| Crystal | Symmetry | Case | Theory | Result |
|---|---|---|---|---|
| WPd4 | R-3m | neutral H interstitial, 35-atom cell, from the pure elements | DFT (r2SCAN) | defect formation energy -0.1 eV |
| Mg2CdHgSe4 | No. 156 | Al-for-Cd substitution (Al_Cd), substituted fraction x = 1/4 | DFT (r2SCAN) | a 4.288 Å; length of lattice vector c 13.90 Å; mean dopant-site bond length (CN = 4) 2.439 Å; ΔV_atom/V_atom -0.346 % |